DFT results

Within r2SCAN+rVV10, the reaction O-H* + RuO4 → O-RuO3(OH)* at a full inhibitor layer of trimethoxy(phenyl)silane (bound by SiPh(OMe)3 + H* → SiC8H11O2* + CH4O; 2.1 per nm²), less one molecule per cell, on a-SiO2 (4.1 OH/nm²) (in-plane cell area 1.45 nm²) (remark: not checked against measurements; one patch of a glass that a learned potential made; the reference layer relaxed to a lower form; the slab has a lower form) is found to have a final-state energy with products adsorbed, relative to reactants at infinite separation of 0.86 eV.
Within HSE06 on r2SCAN geometries, an O atom (bonded to 2 In, 1 Ga and 1 Zn at 1.89 to 2.23 Å) in amorphous InGaZnO4 of low density (5.53 g/cm³) (defect-free, quenched sample 2) (remark: such values missed their lab check; a learned potential made the glass; the sign means little, as η is near 1) is found to have a C_Q(¹⁷O) of 2.42 MHz.